Relaxed structures from a DFT study of interstitial O near the interface of orthorhombic HfO2(100) on amorphous SiO2

They can include metastable forms and reference structures, such as a clean host or a free molecule. Learned potentials proposed many of the starting structures, and made any amorphous part.

A periodic cell (Hf100O349Si74), relaxed in HSE06:
523
Lattice="11.312 11.2991 0 -11.2096 11.2991 0 0 0 25.829" pbc="T T T"
O -1.62 7.976 0.007
O -0.092 10.227 0.024
O -1.564 19.275 0.017
O -0.036 21.517 0.044
O -4.49 12.381 0.139
O 2.927 17.323 0.148
O 2.865 6.018 0.162
O -6.315 7.649 0.217
O 4.923 7.654 0.223
O 6.765 12.378 0.151
O 0.331 6.764 0.326
O 7.232 8.849 0.277
O -4.021 8.853 0.263
O -1.93 13.215 0.298
O 9.323 13.209 0.3
O 0.396 18.07 0.32
O -8.809 10.929 0.406
O 2.445 10.928 0.388
O -6.339 15.454 0.416
O 4.918 15.45 0.427
Hf -8.812 13.137 0.948
Hf 2.451 13.136 0.947
Hf -2.128 15.417 0.948
Hf -2.188 4.117 0.952
Hf 1.082 4.958 0.955
Hf 1.147 16.266 0.959
Hf -7.708 9.305 1.101
Hf 3.54 9.305 1.103
Hf -0.009 8.578 1.178
Hf 0.044 19.87 1.197
Hf 4.614 5.88 1.284
Hf -4.454 10.693 1.254
Hf 6.807 10.69 1.265
Hf -5.331 14.096 1.343
Hf 4.667 17.182 1.283
Hf -3.07 7.382 1.399
Hf -0.783 11.907 1.425
Hf 10.474 11.906 1.433
Hf 5.927 14.094 1.355
Hf -3.016 18.679 1.404
O -2.502 10.708 1.744
O -0.399 3.7 1.846
O 8.757 10.706 1.754
O -6.987 12.908 1.786
O 4.274 12.902 1.789
O -0.338 15.006 1.845
O -4.711 6.189 1.88
O 1.847 8.429 1.903
O -4.661 17.492 1.876
O 1.907 19.732 1.9
O 0.941 1.09 2.449
O 2.009 3.392 2.429
O -5.942 10.054 2.401
O 5.319 10.052 2.407
O 0.995 12.388 2.444
O -3.541 14.624 2.408
O 7.718 14.622 2.42
O 2.065 14.688 2.436
O -1.372 7.904 2.546
O -2.409 5.591 2.57
O -7.108 7.874 2.642
O 4.147 7.878 2.646
O -2.358 16.891 2.573
O 3.254 16.862 2.645
O -1.324 19.201 2.558
O 3.211 5.564 2.654
O -0.265 10.189 2.661
O -4.746 12.316 2.705
O 6.513 12.314 2.723
O -0.218 21.488 2.675
O 0.719 6.112 2.942
O 0.77 17.423 2.941
O -3.781 8.634 2.986
O 7.482 8.635 2.992
O -8.239 10.678 3.025
O 3.021 10.676 3.011
O -5.918 15.295 3.023
O 5.341 15.295 3.034
O -1.495 1.621 3.11
O -1.439 12.923 3.099
Hf 0.257 2.834 3.606
Hf -4.232 5.093 3.638
Hf 2.412 7.29 3.607
Hf -6.609 11.812 3.597
Hf 4.647 11.807 3.6
Hf 0.312 14.134 3.603
Hf -4.181 16.391 3.634
Hf 2.466 18.593 3.609
Hf -2.022 9.655 3.698
Hf 9.238 9.654 3.711
Hf 3.417 4.051 4.003
Hf -0.999 6.274 4.005
Hf -5.627 8.552 3.959
Hf 5.635 8.551 3.96
Hf -9.998 10.829 3.975
Hf 1.263 10.828 3.967
Hf -3.288 13.104 3.999
Hf 7.971 13.104 4.016
Hf 3.47 15.353 4.005
Hf -0.946 17.574 4.012
O -0.963 4.219 4.516
O -5.46 6.495 4.48
O 5.804 6.495 4.478
O 1.253 8.747 4.5
O -3.195 11.053 4.514
O 8.071 11.054 4.53
O -7.727 13.259 4.458
O 3.54 13.261 4.458
O -0.906 15.52 4.511
O 1.301 20.045 4.506
O 0.508 1.277 5.012
O -1.732 8.07 5.038
O -6.217 10.311 5.011
O 5.047 10.311 5.014
O 0.566 12.575 5.008
O -3.937 14.848 5.034
O 7.322 14.851 5.05
O -1.68 19.368 5.049
O 2.736 5.797 5.107
O 2.791 17.096 5.104
O 1.666 3.53 5.202
O -2.828 5.801 5.193
O -7.337 8.044 5.239
O 3.928 8.043 5.239
O -0.585 10.329 5.229
O 1.722 14.829 5.208
O -2.774 17.097 5.199
O -5.066 12.588 5.278
O 6.207 12.587 5.306
O -0.536 21.629 5.25
O 0.171 6.507 5.713
O -4.342 8.787 5.673
O 6.922 8.787 5.678
O -8.807 11.039 5.713
O 2.462 11.04 5.704
O -2.08 13.315 5.73
O -6.558 15.544 5.704
O 4.702 15.542 5.717
O 0.224 17.806 5.719
O 9.177 13.316 5.753
Hf 0.069 8.592 6.244
Hf -2.199 4.066 6.276
Hf 4.551 6.313 6.257
Hf -4.441 10.849 6.252
Hf 6.824 10.844 6.267
Hf -8.925 13.083 6.257
Hf 2.347 13.085 6.258
Hf -2.143 15.359 6.269
Hf 4.599 17.612 6.263
Hf 0.118 19.888 6.256
Hf 1.346 5.106 6.636
Hf -3.183 7.391 6.575
Hf -7.632 9.63 6.598
Hf 3.636 9.632 6.596
Hf -0.884 11.918 6.578
Hf 10.363 11.916 6.599
Hf -5.384 14.157 6.632
Hf 5.88 14.16 6.65
Hf 1.403 16.403 6.644
Hf -3.13 18.688 6.584
O -4.869 6.198 7.104
O 1.909 8.517 7.12
O -2.621 10.775 7.141
O -4.819 17.498 7.103
O 1.956 19.82 7.135
O -0.37 3.952 7.156
O 8.633 10.781 7.171
O -7.109 13.029 7.182
O 4.16 13.028 7.18
O -0.316 15.251 7.15
O 0.818 1.122 7.574
O -1.402 7.919 7.616
O -5.875 10.191 7.628
O 5.39 10.195 7.633
O 0.886 12.417 7.57
O -1.352 19.217 7.63
O 3.136 5.63 7.672
O -3.609 14.709 7.67
O 7.654 14.717 7.701
O 3.187 16.932 7.675
O -2.522 5.656 7.807
O -7.008 7.933 7.836
O 4.261 7.932 7.835
O -0.264 10.164 7.783
O -2.478 16.953 7.823
O -0.225 21.461 7.804
O 1.974 3.361 7.894
O -4.716 12.433 7.898
O 6.545 12.445 7.946
O 2.027 14.668 7.908
O 0.761 6.233 8.327
O -3.766 8.516 8.317
O 7.498 8.524 8.319
O 0.811 17.532 8.334
O -1.526 1.728 8.415
O -8.201 10.773 8.361
O 3.07 10.764 8.359
O -1.461 13.023 8.361
O -5.981 15.235 8.388
O 5.285 15.23 8.412
Hf 2.491 7.401 8.849
Hf -2.07 9.685 8.839
Hf 0.175 2.858 8.916
Hf -4.344 5.184 8.884
Hf 9.186 9.683 8.865
Hf -6.486 11.915 8.914
Hf 4.771 11.926 8.932
Hf 0.227 14.158 8.918
Hf -4.302 16.474 8.88
Hf 2.54 18.686 8.86
Hf -10.049 10.76 9.134
Hf 1.218 10.773 9.121
Hf -1.096 6.385 9.155
Hf -1.043 17.676 9.167
Hf 3.391 4.039 9.298
Hf -5.588 8.65 9.266
Hf 5.681 8.662 9.27
Hf -3.289 13.182 9.275
Hf 7.947 13.202 9.331
Hf 3.46 15.307 9.328
O 1.204 8.724 9.637
O -5.591 6.56 9.67
O 5.698 6.578 9.683
O 1.246 20.011 9.653
O -0.991 4.319 9.799
O -0.923 15.627 9.784
O -3.031 11.184 9.908
O 8.245 11.205 9.956
O 3.566 13.238 9.967
O -7.641 13.259 10.018
O 0.643 1.208 10.078
O 0.68 12.504 10.081
O 2.706 5.824 10.223
O -1.706 8.127 10.205
O -6.135 10.404 10.219
O 5.151 10.424 10.222
O 2.767 17.097 10.235
O -1.666 19.414 10.225
O -0.596 10.33 10.317
O -3.944 14.942 10.322
O -0.548 21.625 10.345
O -2.885 5.938 10.364
O 7.324 14.988 10.384
O -2.839 17.212 10.399
O -7.402 8.147 10.51
O 3.869 8.169 10.505
O -5.054 12.684 10.509
O 1.602 3.525 10.575
O 6.209 12.739 10.596
O 1.646 14.815 10.597
O -4.301 8.891 10.941
O 6.978 8.904 10.938
O -0.009 6.534 10.99
O -2.025 13.479 11.009
O -6.591 15.634 10.968
O 4.681 15.576 11.031
O 0.043 17.822 11.001
O -2.152 2.188 11.131
O -9.013 10.799 11.092
O 2.254 10.808 11.095
Hf 4.445 6.395 11.414
Hf 0.115 8.627 11.406
Hf 4.493 17.664 11.415
Hf 0.154 19.911 11.425
Hf -2.252 4.248 11.462
Hf -9.051 12.83 11.482
Hf 2.212 12.84 11.483
Hf -2.208 15.522 11.456
Hf -4.559 10.886 11.626
Hf 6.699 10.911 11.646
Hf -1.25 11.706 11.63
Hf 9.977 11.689 11.665
Hf 1.232 5.251 11.809
Hf -3.058 7.517 11.811
Hf 1.282 16.541 11.828
Hf -3.031 18.797 11.829
Hf -5.453 14.225 11.895
O -4.899 6.317 12.134
Hf 5.945 14.334 12.08
O 6.333 6.334 12.187
O 1.804 8.202 12.272
Hf -7.934 9.454 12.279
Hf 3.323 9.464 12.294
O 1.85 19.499 12.281
O -0.434 3.969 12.457
O -2.826 11.057 12.528
O -0.403 15.273 12.484
O 0.272 1.461 12.595
O 8.415 11.054 12.583
O 0.33 12.777 12.593
O 3.007 5.795 12.784
O -3.723 14.779 12.806
O 3.052 17.086 12.803
O -2.494 5.774 12.948
O -1.401 8.156 12.854
O -0.3 10.279 12.891
O -7.768 12.254 12.934
O 3.504 12.302 12.935
O -1.353 19.385 12.885
O -0.299 21.539 12.919
O 5.151 10.358 13.048
O -5.173 12.509 13.019
O -2.553 16.987 13.028
O -6.658 7.691 13.138
O 4.588 7.739 13.149
O -6.106 10.309 13.051
O 6.122 12.558 13.096
O 1.904 3.249 13.215
O 1.948 14.574 13.227
O 7.515 15.078 13.195
Si 0.289 2.866 13.37
Si 0.336 14.169 13.389
Si -5.175 7.185 13.543
O -3.988 8.227 13.515
O 7.263 8.279 13.494
O -6.681 14.683 13.47
Si 6.071 7.241 13.571
O 4.59 14.71 13.555
O 0.809 5.808 13.739
Si -6.437 11.772 13.737
Si 4.823 11.813 13.749
O 0.852 17.123 13.751
Si -0.954 9.258 13.982
Si -0.916 20.495 14.014
Si -3.452 5.129 14.112
O -8.55 9.831 14.153
O 2.703 9.836 14.161
O -3.628 14.963 14.21
Si 3.187 3.492 14.317
Si 2.284 6.1 14.277
Si 3.215 14.801 14.349
Si 2.327 17.407 14.294
Si -3.333 16.603 14.408
O -4.79 5.971 14.588
O -4.731 17.422 14.704
O -0.251 2.738 14.834
O 0.306 8.7 14.807
O 0.369 19.982 14.824
O -0.184 14.004 14.857
O 2.926 4.869 15.111
O 9.177 9.506 15.142
O -2.084 9.617 15.084
O 2.945 16.173 15.145
O 2.53 7.409 15.163
Si 1.877 8.896 15.16
O 2.593 18.716 15.177
Si 1.938 20.202 15.163
O -2.563 4.988 15.449
O -6.409 11.984 15.358
O 4.804 11.974 15.376
O 2.904 13.644 15.441
O -8.296 13.658 15.44
O -2.404 16.683 15.69
O -10.707 11.7 15.947
O 0.466 11.609 15.952
Si -0.187 1.833 16.165
Si -0.138 13.08 16.179
Si 4.144 13.131 16.335
Si -7.044 13.153 16.323
O -1.799 7.376 16.404
O -6.096 14.478 16.5
O 5.092 14.454 16.499
Si -2.084 8.965 16.582
O -1.683 12.874 16.591
O 9.579 12.889 16.569
Si -1.879 5.794 16.687
O -9.446 9.542 16.672
O 1.799 9.502 16.681
Si -1.955 20.355 16.709
O -1.47 18.819 16.829
O -0.472 5.072 17.034
Si -1.64 17.237 16.985
Si 0.578 10.466 17.12
Si 0.709 21.872 17.125
O -0.291 16.376 17.198
O 0.582 2.706 17.279
O 0.657 13.942 17.289
O -3.657 14.435 17.288
O 7.533 14.381 17.252
O -3.503 9.178 17.387
O -0.841 9.684 17.354
O -0.769 21.232 17.376
O 7.8 9.232 17.454
Si -5.123 14.927 17.714
Si 6.079 14.885 17.703
O -7.463 12.717 17.833
O 3.72 12.709 17.847
Si -2.495 13.486 17.835
Si 8.738 13.488 17.806
Si -0.206 3.861 18.089
O -2.66 5.586 18.068
O -5.02 16.498 18.126
O 6.127 16.456 18.118
Si -0.078 15.084 18.165
O -2.445 16.906 18.326
O 0.895 11.3 18.475
O -10.245 11.357 18.499
O -1.554 3.131 18.65
O 8.109 12.275 18.648
O -3.162 12.276 18.652
O -1.445 14.372 18.7
Si -4.215 8.929 18.85
Si 7.082 8.959 18.909
Si -3.95 5.823 18.969
O -5.623 14.112 19.014
O 5.614 14.053 19.005
O -5.83 9.064 19.14
Si -3.837 17.145 19.065
O -3.981 7.395 19.243
O 5.468 9.093 19.188
O 0.665 4.348 19.326
O 7.312 7.424 19.293
Si -6.917 13.192 19.302
Si 4.301 13.168 19.309
O 0.806 15.509 19.421
O 1.287 6.907 19.677
O 1.305 18.137 19.66
O -3.504 9.96 19.874
O 7.799 9.983 19.936
Si 0.337 10.939 19.947
Si -2.788 11.399 19.948
Si 0.426 22.227 19.921
O -1.215 11.236 20.05
O 10.093 11.28 20.006
Si 8.516 11.425 19.954
O 0.6 20.636 19.956
O 0.564 9.365 20.059
O -6.447 11.899 20.122
O 4.749 11.854 20.107
O -7.907 13.988 20.328
O -3.796 5.096 20.396
Si 1.162 5.447 20.36
O -8.204 8.676 20.363
O 3.091 8.724 20.415
O 3.361 13.992 20.359
Si 1.244 16.693 20.393
O -3.771 16.418 20.491
Si 1.567 19.497 20.506
Si 1.556 8.233 20.565
Si -6.602 8.778 20.559
Si 4.695 8.803 20.605
O 2.626 5.107 20.909
O 2.725 16.429 20.947
O -10.19 11.688 21.141
O 1.056 11.769 21.113
O -3.224 12.229 21.237
O 8.096 12.264 21.242
O 5.162 15.646 21.206
O -6.142 15.659 21.219
O -6.072 7.446 21.315
O 5.207 7.454 21.343
Si 3.554 3.906 21.403
Si 3.647 15.213 21.421
O 0.179 5.529 21.646
O -6.248 9.92 21.653
O 5.064 9.941 21.701
Si -6.511 11.498 21.691
Si 4.748 11.512 21.691
Si -4.657 15.929 21.738
Si 6.657 15.948 21.683
O 0.254 16.791 21.672
O 1.056 19.248 22.027
O 1.062 7.942 22.084
O -7.927 11.792 22.347
O -4.01 14.568 22.289
O 7.321 14.608 22.267
O 3.329 11.784 22.351
Si -3.963 12.972 22.423
Si 7.32 13.011 22.403
Si 1.754 11.986 22.537
O 5.825 12.411 22.487
Si -9.502 11.951 22.555
O -5.436 12.334 22.555
O -4.755 5.807 22.813
Si 0.441 6.625 22.814
Si 0.492 17.932 22.803
Si -5.798 7.048 22.863
Si 5.444 7.041 22.893
O -4.761 17.068 22.884
O 3.337 3.659 22.994
O 3.44 14.966 23.014
O 1.369 2.12 23.145
O 1.445 13.455 23.14
O 4.052 6.735 23.631
O 1.256 10.899 23.642
O 4.142 18.013 23.628
O -0.92 6.76 23.664
O 6.161 8.237 23.739
O -5.099 8.253 23.717
O -9.981 10.865 23.667
O -0.863 18.062 23.664
O -3.095 12.705 23.767
O 8.14 12.714 23.769
O 1.669 17.571 23.828
O 1.596 6.223 23.851
Si 2.491 2.842 24.111
Si 2.571 14.155 24.117
Si 2.881 18.279 24.643
Si 2.798 6.971 24.655
O -7.907 13.041 24.946
O 3.366 13.042 24.951
O 2.622 8.49 25.17
Si -5.395 8.69 25.225
Si 5.859 8.688 25.239
Si -10.103 11.06 25.246
Si 1.152 11.072 25.227
O 2.717 19.799 25.159
Si -1.123 6.43 25.252
Si -3.294 13.225 25.255
Si 7.956 13.223 25.262
Si -1.062 17.733 25.253
O 1.862 3.572 25.475
O -0.632 4.785 25.507
O 1.932 14.88 25.48
O -0.567 16.09 25.508
O -6.062 10.109 25.625
O 5.192 10.11 25.632
O -3.789 14.721 25.609
O 7.463 14.719 25.62
O 0.585 1.225 25.756
O -2.666 5.888 25.803
O 0.639 12.534 25.751
O -2.605 17.187 25.804
